Computed values

Formula  Case  Theory  Remark  ΔBE(Zn 2p3/2) vs. the substrate peak [eV]  Zn 2p3/2 initial-state shift vs. the substrate line [eV]
fluorinated wurtzite ZnO(0001), with 5.6 bridging F per nm²  surface Zn atom (bonded to 3 O, and to O of the adsorbate; 1.2 Å below the adsorbate-free surface's top heavy atom; one of 2 alike) beside reacted acetic acid (split into C2H3O2 (on Zn) and H (on F)), surface coverage 0.92 nm⁻²  r2SCAN ΔSCF on r2SCAN+rVV10 geometries  its lab check passed, but had no case like this; the slab has an unscreened polarization field; the slab's own field lowers the top's lines by roughly 0.2 eV against the substrate's; other products may be lower  0.08  -0.31